First-principles data

Formula, Symmetry, Case, Theory, Relative energy taking the P3m1 atomic ordering with 6% unlike-species pairs as zero [meV/atom]
Mo2Se3Te, P3m1, P3m1 order with 24% unlike pairs, PET-OMat-S+D3(BJ) (machine-learned potential), 0.301